Simulation summary

With transition-state theory on HSE06-D3(BJ)//r2SCAN+rVV10, we obtain for the reaction O-WF5* + AcOH → O-WF4(OAc)* + HF (co-reactant's ligand exchange; following O-H* + WF6 → O-WF5* + HF; the grafted W is bonded to one O of the surface) on hydroxylated α-cristobalite SiO2(101) (single silanols, 4.9 OH/nm²) (simulation cell of area 1.63 nm²) (remark: r2SCAN+rVV10 missed its lab check on barriers; a lower path may exist) a log10(kf/s⁻¹) at 300 °C starting from the adsorbed pre-reaction complex of 1.6 and a log10(kf/s⁻¹) at 400 °C starting from the adsorbed pre-reaction complex of 3.0.